DFT results

With r²SCAN, we obtain for calcium oxide (Fm-3m) a bulk elastic modulus of 105 GPa. In experiments on CaO (lime, Fm-3m), the bulk modulus is 111 GPa (298 K, isothermal).
Calculations on K8Sc9Zr18O18N18 (P3m1) with r²SCAN yield an E_f of -2.49 eV per atom.
With r²SCAN, we obtain for O6 Rb1 Sb1 Te1 (P-31c) a bulk elastic modulus of 57 GPa.
With the study of doping limits (r²SCAN, against HSE06's band edges), we obtain for Ge2 K1 P3 Si1 (Pmc21) an E_F − E_V at the p-type doping limit of 0.95 eV, an n-type pinning energy below the CBM of 0.62 eV and a minimum of the electron and hole doping limits of 0.62 eV.
With r²SCAN, we obtain for Bi1 Cd1 Cu15 Ge7 S32 Zn8 (P-4) a volume per atom of 19.1 Å3/atom.
With r²SCAN, we obtain for the (0001) surface plane of Al3 C3 Pr1 (P-6m2) a surface energy σ of 1.71 J/m².
With HSE, we obtain for Al1 As1 Ca2 O6 (P21/c) a calculated minimum vertical gap between the valence and conduction bands of 4.67 eV and a calculated band gap with SOC of 4.66 eV.
With r²SCAN, we obtain for the (010) surface plane of Hg5 Rh12 Sc9 (Cmmm) a non-dissociative H2O adsorption energy with the r2SCAN functional of -0.17 eV.
Calculations on the (100) surface plane of Sc3 Se4 (I4/mmm) with r²SCAN yield a workfunction of 3.82 eV.
Calculations on Cu9 Sn8 (Fmm2) with r²SCAN yield an E_f of 0.02 eV per atom.
Calculations on YCuSe2 (Pnma) with r²SCAN yield a crystal density of 5.49 g/cm3, an E_compound − E_competing phases of 13 meV/atom and an energy of cohesion of 4.69 eV per atom. In experiments on YCuSe2 (trigonal, P-3), the density is 5.57 g/cm³ (X-ray).
With r²SCANh, we obtain for Be8 Ga1 Te12 Zn3 (P1) a volume per atom of 24.6 Å3/atom.
With r²SCAN+U+rVV10, we obtain for Ni2GeMoRe2O14 (P-31c) an E_f of -1.67 eV per atom.
With r²SCAN, we obtain for Pt3AuHgIn (C2/m) a rigidity modulus of 33 GPa and a Young's modulus (Y) of 92 GPa.
With HSE, we obtain for Br1 Cd1 P1 Zn1 (Pna21) a calculated minimum vertical gap between the valence and conduction bands of 2.44 eV.
Calculations on Co1 Cu6 Ni8 (P-3m1) with r²SCAN yield an E_f of 0.01 eV per atom.
Calculations on lithium aluminum disulfide (I-42d) with r²SCAN, averaged at 300 K, over all directions yield an average hole effective mass of 1.75 m0.
Calculations on Ba1 Na2 O6 S1 (Cmc21) with r²SCAN+rVV10 yield a bulk elastic modulus of 42 GPa.
With r²SCAN, we obtain for Mo1 Nb1 O4 (P-1) an E_f of -2.46 eV per atom.
With r²SCAN, we obtain for the (103) surface plane of Cu2 Hf1 (I4/mmm) a workfunction of 4.27 eV.
Calculations on SiO2 (Im-3m) with r²SCAN yield a rigidity modulus of 18 GPa and a Young's modulus (Y) of 51 GPa. Experimentally, SiO2 (amorphous) has a Young's modulus of 70 GPa (bulk). Experimentally, SiO2 (amorphous, fused quartz) has a shear modulus of 31.2 GPa (298 K).
With r²SCAN, we obtain for Ta3V2Si3B (P63/mcm) a rigidity modulus of 151 GPa and a Young's modulus (Y) of 371 GPa.
Calculations on the (131) surface plane of ordered Sr0.5Ca1.5CdO3 (C2/m) with r²SCAN yield an ionization potential (IP) of 4.37 eV.
With r²SCAN+rVV10, we obtain for Mg2 Se4 Sn1 (P4122) an E_f of -1.00 eV per atom.
Calculations on Al3 Gd4 O16 Ta2 Tl1 (Pc) with HSE yield a calculated bandgap of 4.21 eV.
With HSE, we obtain for B2 Be2 O5 (P21) an E_f of -2.65 eV per atom.
With r²SCAN+rVV10, we obtain for Th3Tl5 (Cmcm) a bulk elastic modulus of 81 GPa.
Calculations on Co1 Ni1 (R-3m) with r²SCAN yield a bulk elastic modulus of 224 GPa.
Calculations on Al on Ti's site in Ti2TaO2N3 (Cmcm) with r²SCAN, against HSE06's band edges yield a position of the defect's donor level below E_CBM of 1.51 eV, an Al acceptor level above the valence band maximum of 0.71 eV and an ionization energy of the deepest defect level, measured from the nearer band edge of 0.71 eV.
Calculations on L12 hafnium trialuminide with r²SCAN yield a bulk elastic modulus of 114 GPa.
With GGA-PBEsol, we obtain for Ti3VCo2O (Fd-3m) a volume per atom of 11.9 Å3/atom.
With r²SCAN, we obtain for Au1 C2 Nb2 S1 Ta1 (R3m) a crystal density of 10.38 g/cm3, an E_compound − E_competing phases of 65 meV/atom, an energy of cohesion of 6.75 eV per atom and a DOS at the Fermi level of 0.48 per eV per atom.